{"compound": "GdYPd₆In", "space_group": "P3m1, No. 156", "method": "HSE06", "ΔH_mix relative to Gd₂Pd₆In (P-3m1) and Y₂Pd₆In (P-3m1) [meV per atom]": 0.369, "Hill-averaged Poisson ratio": 0.405, "speed of sound (longitudinal, polycrystalline) [km s⁻¹]": 3.815, "S-wave velocity of the polycrystalline material [km s⁻¹]": 1.524, "Debye characteristic temperature from elastic data [K]": 192.7}